When an ordered monolayer of the carboxylic acid C13H23F3O2 (R-COOH → RCOO* + ½ H2, R = 12,12,12-trifluorododecyl) on clean iridium (111) surface (molecules packed at 4.49 per nm², 2 to a cell) is calculated with optB88-vdW on rev-vdW-DF2 geometries (remark: not checked against measurements; noisy by about 0.05 eV), the work function of the surface without the monolayer is 5.77 eV.
We ran r2SCAN+rVV10 on rev-vdW-DF2 geometries on an ordered monolayer of the amine C12H27N (R-NH2 → RNH2*, R = dodecyl) on clean aluminum (111) surface (molecules packed at 4.15 per nm², 2 to a cell) (remark: not checked against measurements) and found that its work function of the surface without the monolayer is 4.15 eV.
We ran optB88-vdW on rev-vdW-DF2 geometries on an ordered monolayer of the alkyne C14H26 (R-C≡CH → RCC* + ½ H2, R = dodecyl) on clean rhodium (111) surface (molecules packed at 5.36 per nm², 1 to a cell) (remark: not checked against measurements; noisy by about 0.05 eV) and found that its work function of the surface without the monolayer is 5.47 eV.